DFT results

We ran r²SCAN+U+rVV10 on Rb$_{2}$CoBr$_{4}$ [Pnma, #62] and found that its average net Bader charge per Rb atom is 0.86 e, its average net Bader charge per Co atom is 1.06 e and its average net Bader charge per Br atom is -0.70 e.